DFT results

Within r²SCAN, CsCl-type FeTi is found to have a net magnetic moment of 0.00 μB per atom.

CuPt₂Ni (space group P4/mmm, No. 123) was studied in r²SCAN, where its net magnetic moment equals 0.34 μB per atom.